1. β-Si3N4 in P63/m, Al on Si's site next to interstitial O: PBE0 (remark: the host may rearrange around Al_Si–O_i(-3)) (1−/3−) thermodynamic transition level above the valence band edge 3.37 eV